First-principles data

Q: What does DFT (r2SCAN) give for AlHf2Si [Amm2] (remark: metallic, and in good metals electrons carry most of the heat)?
A: The B/G is 1.74, the compressional wave velocity is 5.08 km/s, the shear-wave speed cs is 2.90 km/s, the average sound speed v_avg is 3.22 km/s, the Debye temperature is 366 K and the glass limit of κ_lat is 0.88 W/(m·K).

Q: What does DFT (r2SCAN) give for Ca2BN2F [Pnma]?
A: The B/G is 2.69, the compressional wave velocity is 6.76 km/s, the shear-wave speed cs is 3.37 km/s, the average sound speed v_avg is 3.78 km/s, the Debye temperature is 469 K and the glass limit of κ_lat is 1.3 W/(m·K).

Task: estimate the DFT (r2SCAN) result for Al3Ni2Ba [Cmcm] (remark: metallic, and in good metals electrons carry most of the heat).
Answer: B/G 1.73, compressional wave velocity 5.54 km/s, shear-wave speed cs 3.17 km/s, average sound speed v_avg 3.52 km/s, Debye temperature 400 K and glass limit of κ_lat 0.96 W/(m·K)

Q: What does DFT (r2SCAN) give for GaAgCa3 [Cmcm] (remark: metallic, and in good metals electrons carry most of the heat)?
A: The B/G is 1.65, the compressional wave velocity is 4.03 km/s, the shear-wave speed cs is 2.33 km/s, the average sound speed v_avg is 2.59 km/s, the Debye temperature is 253 K and the glass limit of κ_lat is 0.52 W/(m·K).

Q: What does DFT (r2SCAN) give for AgPd12Mn3 [P4/mmm] (remark: metallic, and in good metals electrons carry most of the heat)?
A: The B/G is 3.04, the compressional wave velocity is 4.65 km/s, the shear-wave speed cs is 2.22 km/s, the average sound speed v_avg is 2.50 km/s, the Debye temperature is 302 K and the glass limit of κ_lat is 0.83 W/(m·K).

Task: estimate the DFT (r2SCAN) result for AgMg11Ba [C2/m] (remark: metallic, and in good metals electrons carry most of the heat).
Answer: B/G 1.81, compressional wave velocity 4.89 km/s, shear-wave speed cs 2.76 km/s, average sound speed v_avg 3.07 km/s, Debye temperature 315 K and glass limit of κ_lat 0.69 W/(m·K)

Q: What does DFT (r2SCAN) give for AlInZnS4 [I-4]?
A: The B/G is 1.81, the compressional wave velocity is 4.72 km/s, the shear-wave speed cs is 2.66 km/s, the average sound speed v_avg is 2.96 km/s, the Debye temperature is 311 K and the glass limit of κ_lat is 0.70 W/(m·K).

Task: estimate the DFT (r2SCAN) result for Sn12Pd4La [Im-3] (remark: metallic, and in good metals electrons carry most of the heat).
Answer: B/G 4.57, compressional wave velocity 3.63 km/s, shear-wave speed cs 1.49 km/s, average sound speed v_avg 1.69 km/s, Debye temperature 172 K and glass limit of κ_lat 0.43 W/(m·K)

Q: What does r2SCAN+rVV10 give for La4CBiSb [Cmcm] (remark: metallic, and in good metals electrons carry most of the heat)?
A: The B/G is 2.50, the compressional wave velocity is 3.57 km/s, the shear-wave speed cs is 1.82 km/s, the average sound speed v_avg is 2.04 km/s, the Debye temperature is 194 K and the glass limit of κ_lat is 0.41 W/(m·K).

Q: What does r2SCAN+U give for Ca6Co3ScO12 [C2]?
A: The B/G is 1.84, the compressional wave velocity is 7.52 km/s, the shear-wave speed cs is 4.23 km/s, the average sound speed v_avg is 4.70 km/s, the Debye temperature is 623 K and the glass limit of κ_lat is 1.8 W/(m·K).

Q: What does r2SCAN+U give for Ni2Fe3SnP6O24 [R3] (remark: metallic, and in good metals electrons carry most of the heat)?
A: The B/G is 2.44, the compressional wave velocity is 7.37 km/s, the shear-wave speed cs is 3.80 km/s, the average sound speed v_avg is 4.25 km/s, the Debye temperature is 551 K and the glass limit of κ_lat is 1.6 W/(m·K).

Task: estimate the DFT (r2SCAN) result for PdY2 [Pnma] (remark: metallic, and in good metals electrons carry most of the heat).
Answer: B/G 3.14, compressional wave velocity 3.84 km/s, shear-wave speed cs 1.82 km/s, average sound speed v_avg 2.04 km/s, Debye temperature 207 K and glass limit of κ_lat 0.48 W/(m·K)

Task: estimate the r2SCAN+rVV10 result for Bi2MgTe4 [R-3m].
Answer: B/G 1.70, compressional wave velocity 2.87 km/s, shear-wave speed cs 1.65 km/s, average sound speed v_avg 1.83 km/s, Debye temperature 170 K and glass limit of κ_lat 0.34 W/(m·K)

Q: What does DFT (r2SCAN) give for LaYSbO2 [I4mm] (remark: metallic, and in good metals electrons carry most of the heat)?
A: The B/G is 2.32, the compressional wave velocity is 4.39 km/s, the shear-wave speed cs is 2.30 km/s, the average sound speed v_avg is 2.57 km/s, the Debye temperature is 276 K and the glass limit of κ_lat is 0.65 W/(m·K).

Task: estimate the DFT (r2SCAN) result for Ir2RuY3 [P-3m1] (remark: metallic, and in good metals electrons carry most of the heat).
Answer: B/G 2.28, compressional wave velocity 4.49 km/s, shear-wave speed cs 2.36 km/s, average sound speed v_avg 2.64 km/s, Debye temperature 291 K and glass limit of κ_lat 0.70 W/(m·K)

Task: estimate the DFT (r2SCAN) result for Zn3AgY [Cmcm] (remark: metallic, and in good metals electrons carry most of the heat).
Answer: B/G 5.51, compressional wave velocity 3.91 km/s, shear-wave speed cs 1.49 km/s, average sound speed v_avg 1.69 km/s, Debye temperature 190 K and glass limit of κ_lat 0.55 W/(m·K)

Task: estimate the DFT (r2SCAN) result for Al4AuPtSr2 [Amm2] (remark: metallic, and in good metals electrons carry most of the heat).
Answer: B/G 1.58, compressional wave velocity 4.26 km/s, shear-wave speed cs 2.50 km/s, average sound speed v_avg 2.77 km/s, Debye temperature 291 K and glass limit of κ_lat 0.64 W/(m·K)

Task: estimate the DFT (r2SCAN) result for BaTiPdAs2 [I-4m2].
Answer: B/G 2.25, compressional wave velocity 4.06 km/s, shear-wave speed cs 2.15 km/s, average sound speed v_avg 2.40 km/s, Debye temperature 251 K and glass limit of κ_lat 0.57 W/(m·K)

Q: What does r2SCAN+rVV10 give for Tb2Te3 [Fddd]?
A: The B/G is 1.53, the compressional wave velocity is 3.17 km/s, the shear-wave speed cs is 1.87 km/s, the average sound speed v_avg is 2.07 km/s, the Debye temperature is 189 K and the glass limit of κ_lat is 0.36 W/(m·K).

Task: estimate the DFT (r2SCAN) result for ThCu2K2S4 [C2/m].
Answer: B/G 1.99, compressional wave velocity 3.92 km/s, shear-wave speed cs 2.15 km/s, average sound speed v_avg 2.40 km/s, Debye temperature 251 K and glass limit of κ_lat 0.56 W/(m·K)

Q: What does r2SCAN+rVV10 give for GaY3Se6 [Cmc21]?
A: The B/G is 2.10, the compressional wave velocity is 4.33 km/s, the shear-wave speed cs is 2.34 km/s, the average sound speed v_avg is 2.61 km/s, the Debye temperature is 263 K and the glass limit of κ_lat is 0.57 W/(m·K).

Q: What does DFT (r2SCAN) give for V2SrO6 [P-31m]?
A: The B/G is 3.40, the compressional wave velocity is 6.08 km/s, the shear-wave speed cs is 2.79 km/s, the average sound speed v_avg is 3.15 km/s, the Debye temperature is 402 K and the glass limit of κ_lat is 1.2 W/(m·K).

Q: What does DFT (r2SCAN) give for MgPd2Sn2 [Pmmn] (remark: metallic, and in good metals electrons carry most of the heat)?
A: The B/G is 2.68, the compressional wave velocity is 4.30 km/s, the shear-wave speed cs is 2.15 km/s, the average sound speed v_avg is 2.41 km/s, the Debye temperature is 265 K and the glass limit of κ_lat is 0.66 W/(m·K).

Task: estimate the r2SCAN+rVV10 result for Sb5Se [Imm2] (remark: metallic, and in good metals electrons carry most of the heat).
Answer: B/G 2.36, compressional wave velocity 3.19 km/s, shear-wave speed cs 1.66 km/s, average sound speed v_avg 1.86 km/s, Debye temperature 180 K and glass limit of κ_lat 0.38 W/(m·K)